Compound; Space group; Theory; Volume [Å³/atom]
Cu2Ag4Au2Al; Cm; HSE12; 16.1